DFT results

cubic FeMgIn₃ (#221) was studied in AM05 (remark: not the ground state; doubtful), where its N(E) within ~0.2 eV of E_F equals 0.592 states/eV per atom. Within WC, Pt2Pd5 (C2/m) is found to have a N(E) within ~0.2 eV of E_F of 2.020 states/eV per atom. rhombohedral ScInGaTiO₆ (#146) was studied in PBEsol, where its N(E) within ~0.2 eV of E_F equals 0.421 states/eV per atom, its spin polarization P close to the Fermi level equals 67.43 % and its highest spin magnetic moment among all atomic sites equals 0.414 μB. Within optB88-vdW, tetragonal CoPtNi₂Si₄ (#107) (-2.4% (001) biaxial strain) is found to have a N(E) within ~0.2 eV of E_F of 0.361 states/eV per atom. Within HSE06, LaNiO3 (Pm-3m) is found to have a N(E) within ~0.2 eV of E_F of 0.205 states/eV per atom. tetragonal Ta₂Ti₂BiSb (#107) was studied in vdW-DF-cx, where its N(E) within ~0.2 eV of E_F equals 0.625 states/eV per atom. Within r2SCAN, tetragonal YMnFeGe₂ (#119) (-0.75% (001) biaxial strain) is found to have a N(E) within ~0.2 eV of E_F of 0.554 states/eV per atom, a spin polarization P close to the Fermi level of -28.69 % and a highest spin magnetic moment among all atomic sites of 3.490 μB. Sc2HfTiRu2Co2 (P4mm) (+2.25% shear strain between [001] and [110]) was studied in r2SCAN, where its N(E) within ~0.2 eV of E_F equals 0.392 states/eV per atom, its spin polarization P close to the Fermi level equals 38.93 %, its highest spin magnetic moment among all atomic sites equals 1.240 μB, its energy relative to the unstrained structure equals 1.627 meV atom⁻¹ and its σ_shear equals 1.552 GPa. monoclinic MnReB₈ (#10) was studied in HSE06, where its N(E) within ~0.2 eV of E_F equals 0.125 states/eV per atom, its spin polarization P close to the Fermi level equals 22.67 % and its highest spin magnetic moment among all atomic sites equals 1.697 μB. Within PBEsol+SOC, cubic RuSi₂ (#225) is found to have a N(E) within ~0.2 eV of E_F of 0.732 states/eV per atom and a mean carrier speed at the Fermi energy of 5.679 10⁵ m/s. CeN (Fm-3m) (+0.5% biaxial strain in the (111) plane) was studied in LAK, where its N(E) within ~0.2 eV of E_F equals 1.249 states/eV per atom, its mean carrier speed at the Fermi energy equals 2.068 10⁵ m/s, its energy relative to the unstrained structure equals 0.656 meV atom⁻¹ and its mean in-plane stress (negative in compression) equals 1.348 GPa. orthorhombic TiTaCr₂N₄ (#25) (at a pressure of 4.5 GPa) was studied in mBEEF (remark: doubtful), where its N(E) within ~0.2 eV of E_F equals 0.400 states/eV per atom, its spin polarization P close to the Fermi level equals 2.75 % and its highest spin magnetic moment among all atomic sites equals 2.626 μB. Within PBEsol, cubic Au₇Co (#225) (lattice fixed to that of Ir₇Co) is found to have a N(E) within ~0.2 eV of E_F of 0.765 states/eV per atom, a spin polarization P close to the Fermi level of -59.43 %, an elastic constant C11 of 475.7 GPa, an elastic constant C12 of 407.8 GPa, an elastic constant C44 of 116.7 GPa and a highest spin magnetic moment among all atomic sites of 1.123 μB. orthorhombic CeSn (#63) (lattice fixed to that of CeGa) was studied in TM, where its N(E) within ~0.2 eV of E_F equals 2.380 states/eV per atom, its mean carrier speed at the Fermi energy equals 0.959 10⁵ m/s, its spin polarization P close to the Fermi level equals 58.32 % and its highest spin magnetic moment among all atomic sites equals 0.553 μB. Within r2SCAN, tetragonal Hg₂Cd₂S₃Te (#99) is found to have a N(E) within ~0.2 eV of E_F of 0.150 states/eV per atom. Within MS1, trigonal Sc₃As₂Te (#164) is found to have a N(E) within ~0.2 eV of E_F of 0.268 states/eV per atom. Hf2InN (R-3m) (+2% uniaxial strain along [11-20], other dimensions held) was studied in PBEsol, where its N(E) within ~0.2 eV of E_F equals 0.407 states/eV per atom, its energy relative to the unstrained structure equals 5.626 meV atom⁻¹ and its σ_uniaxial (tensile > 0) equals 5.239 GPa. tetragonal Pb₂ZnReO₆ (#87) was studied in r2SCAN, where its N(E) within ~0.2 eV of E_F equals 0.287 states/eV per atom, its spin polarization P close to the Fermi level equals 98.36 % and its highest spin magnetic moment among all atomic sites equals 0.850 μB. orthorhombic Y₄PdGa₃ (#44) was studied in OFR2, where its N(E) within ~0.2 eV of E_F equals 0.712 states/eV per atom. LiIr2CuO6 (R3) was studied in mBEEF, where its N(E) within ~0.2 eV of E_F equals 0.531 states/eV per atom. Within PBEsol, trigonal MoRu₆Co₃ (#156) (+3% (101̄0) biaxial strain) is found to have a N(E) within ~0.2 eV of E_F of 1.059 states/eV per atom, a spin polarization P close to the Fermi level of -10.27 %, a highest spin magnetic moment among all atomic sites of 1.558 μB, an energy relative to the unstrained structure of 36.34 meV atom⁻¹ and a mean in-plane stress (negative in compression) of 14.27 GPa. B20 PdAl was studied in r2SCAN, where its N(E) within ~0.2 eV of E_F equals 0.256 states/eV per atom, its modulus of rigidity (Hill average) equals 70.24 GPa, its aggregate Young's modulus Y (VRH) equals 184.7 GPa, its elastic constant C11 equals 267.1 GPa, its elastic constant C12 equals 115.4 GPa and its elastic constant C44 equals 66.73 GPa. tetragonal Ca₂IrZnC (#123) (at a pressure of 5 GPa) was studied in r2SCAN, where its N(E) within ~0.2 eV of E_F equals 0.425 states/eV per atom. tetragonal TaVGe (#139) was studied in SCAN, where its N(E) within ~0.2 eV of E_F equals 0.567 states/eV per atom.